Computed values

Q: What does rev-vdW-DF2 give for hcp Hf (P63/mmc) (remark: doubtful)?
A: The average Fermi velocity is 3.672 10⁵ m/s.

Task: estimate the GGA-PBE result for the Ag-Pt compound Ag3Pt (Pm-3m, no. 221).
Answer: average Fermi velocity 8.454 10⁵ m/s

Task: estimate the GGA-PBEsol result for silver.
Answer: average Fermi velocity 14.14 10⁵ m/s

Q: What does LDA give for the lanthanum cobalt germanide LaCo2Ge (R-3m, no. 166)?
A: The average Fermi velocity is 2.866 10⁵ m/s, the G_VRH is 42.06 GPa, the E_Hill is 112.3 GPa, the elastic stiffness constant C11 is 223.0 GPa, the elastic stiffness constant C12 is 87.86 GPa and the elastic stiffness constant C13 is 67.60 GPa.

Task: estimate the WC result for zirconium nitride (P6_3/mmc, no. 194) (remark: doubtful).
Answer: average Fermi velocity 5.830 10⁵ m/s

Q: What does LDA give for Janus PtSSe?
A: The average Fermi velocity is 4.170 10⁵ m/s.

Q: What does WC give for the Rh-Al compound RhAl3 (Pm-3m, no. 221) (remark: doubtful)?
A: The average Fermi velocity is 5.923 10⁵ m/s.

Q: What does GGA-PBEsol give for the Gd-Li compound GdLi (Pm-3m, no. 221)?
A: The average Fermi velocity is 2.589 10⁵ m/s and the largest single-site spin moment (m_max) is 7.013 μB.

Q: What does vdW-DF-cx give for ZrTiN2 (P-6m2) (remark: doubtful)?
A: The average Fermi velocity is 4.338 10⁵ m/s.

Q: What does GGA-PBE give for the Mg-Ag compound MgAg (R-3m, no. 166) (remark: doubtful)?
A: The average Fermi velocity is 11.17 10⁵ m/s.

Task: estimate the LDA result for β-zirconium monosilicide (Cmcm, no. 63) (remark: doubtful).
Answer: average Fermi velocity 4.896 10⁵ m/s

Q: What does PW91 give for InAlNSb (R3m) (remark: doubtful)?
A: The average Fermi velocity is 3.931 10⁵ m/s.

Task: estimate the GGA-PBE result for AlCu (R-3m) (remark: doubtful).
Answer: average Fermi velocity 7.664 10⁵ m/s

Q: What does GGA-PBEsol give for L12 LiAu3?
A: The average Fermi velocity is 8.117 10⁵ m/s.

Task: estimate the optB88-vdW result for the La-Mg compound La3Mg (Pm-3m, no. 221) (remark: doubtful).
Answer: average Fermi velocity 3.309 10⁵ m/s

Task: estimate the optB88-vdW result for CrB-type calcium monosilicide (Cmcm, no. 63) (remark: doubtful).
Answer: average Fermi velocity 3.495 10⁵ m/s